The reaction O-H* + Al(OiPr)3 → O-Al(OiPr)2* + iPrOH (first ligand exchange) on (0001)-oriented α-Al2O3 with a hydroxylated surface, 15.3 bridge-bonded OH per nm² (surface supercell of 1.37 nm²) was studied in r2SCAN+rVV10, where its H-O distance at the transition state (a bond that the reaction forms) equals 1.74 Å, its Al-O distance at the transition state (a bond that the reaction forms) equals 1.79 Å, its O-H distance at the transition state (a bond that the reaction breaks) equals 0.99 Å, its Al-O distance at the transition state (a bond that the reaction breaks) equals 1.75 Å and its lower bound on the transition state's imaginary frequency equals 922 cm-1. Within r2SCAN+rVV10, the reaction O-H* + SiPh(OMe)3 → O-SiPh(OMe)2* + MeOH (first ligand exchange) on hydroxylated monoclinic HfO2(-111), with 2.3 terminal OH and 2.3 bridging OH per nm² (1.31 nm² cell) (remark: the saddle covers only a later part of the step) is found to have a H-O distance at the transition state (a bond that the reaction forms) of 1.26 Å, a Si-O distance at the transition state (a bond that the reaction forms) of 1.76 Å, a O-H distance at the transition state (a bond that the reaction breaks) of 1.12 Å, a Si-O distance at the transition state (a bond that the reaction breaks) of 3.03 Å and a lower bound on the transition state's imaginary frequency of 181 cm-1. Within r2SCAN+rVV10, the reaction O-H* + SiMe3(OMe) → O-SiMe3* + MeOH (SiMe3(OMe) = methoxytrimethylsilane) on amorphous SiO2 surface bearing 4.1 OH groups per nm² (supercell area of 1.45 nm²) (remark: one patch of a glass that a learned potential made; the slab has a lower form) is found to have a H-O distance at the transition state (a bond that the reaction forms) of 0.98 Å, a Si-O distance at the transition state (a bond that the reaction forms) of 2.12 Å, a O-H distance at the transition state (a bond that the reaction breaks) of 1.83 Å, a Si-O distance at the transition state (a bond that the reaction breaks) of 1.86 Å, a lower bound on the transition state's imaginary frequency of 124 cm-1 and a zero-point correction to the transition-state energy (relative to the separated reactants) of 0.10 eV. The reaction O-H* + MoOCl4 → O-MoCl4(OH)* on amorphous Si2N2O (1.7 NH2/nm², 3.4 OH/nm², 3.4 NH/nm²) (supercell area of 1.18 nm²) was studied in r2SCAN+rVV10 (remark: one patch of a glass that a learned potential made; the slab has a lower form), where its H-O distance at the transition state (a bond that the reaction forms) equals 1.16 Å, its Mo-O distance at the transition state (a bond that the reaction forms) equals 1.91 Å, its O-H distance at the transition state (a bond that the reaction breaks) equals 1.24 Å and its lower bound on the transition state's imaginary frequency equals 308 cm-1.